Calculated properties

LaThN2Cl [P3m1, #156], temperature: 300 by Boltzmann equation in PET-MAD, on a structure that the potential relaxed and DFT didn't -> average lattice thermal conductivity at 300 K from the Boltzmann transport equation with a machine-learned potential 7.70 W m⁻¹ K⁻¹, phonon thermal conductivity in the direction of highest conductivity at 300 K from Boltzmann transport calculations with an ML potential 10.60 W m⁻¹ K⁻¹, Boltzmann-transport lattice thermal conductivity κ_l along the poorest-conducting direction at 300 K from a machine-learned force field 1.91 W m⁻¹ K⁻¹, anisotropy factor κ_lat(max)/κ_lat(min) at T = 300 K from the BTE with MLIP force constants 5.55, MLIP-BTE average κ_lat at 300 K with no isotope scattering 7.74 W m⁻¹ K⁻¹, mode-averaged relative phonon linewidth ⟨Γ/ω⟩ (MLFF + BTE, 300 K) 1.5 %
FePSe [P21/c, #14], temperature: 300 by Boltzmann equation in PET-MAD, on a structure that the potential relaxed and DFT didn't -> average lattice thermal conductivity at 300 K from the Boltzmann transport equation with a machine-learned potential 29.23 W m⁻¹ K⁻¹, phonon thermal conductivity in the direction of highest conductivity at 300 K from Boltzmann transport calculations with an ML potential 32.11 W m⁻¹ K⁻¹, Boltzmann-transport lattice thermal conductivity κ_l along the poorest-conducting direction at 300 K from a machine-learned force field 24.57 W m⁻¹ K⁻¹, anisotropy factor κ_lat(max)/κ_lat(min) at T = 300 K from the BTE with MLIP force constants 1.31, MLIP-BTE average κ_lat at 300 K with no isotope scattering 31.93 W m⁻¹ K⁻¹, mode-averaged relative phonon linewidth ⟨Γ/ω⟩ (MLFF + BTE, 300 K) 0.2 %